DFT results

Formula; Symmetry; System; Method; Remark; Result
tetragonal Ca4AuBi3; #123; Hg_Au, 1 in 4; r2SCAN-L; -; DOS within ~0.4 eV of E_F 0.345 states/eV per atom
hexagonal MgYZn4; #191; Mg_i^0, 36-atom cell, from the pure elements; HSE06; doubtful: it includes the strain energy of another functional's geometry; formation energy 1.32 eV
PtAg5; -; (10-10) film, about 13 Å thick ({11-20} on the underlying hexagonal axes); HISS; -; computed energy band gap 0.00 eV
orthorhombic Sr2Pd2SiGe5; #38; -; TPSS; -; DOS within ~0.4 eV of E_F 0.345 states/eV per atom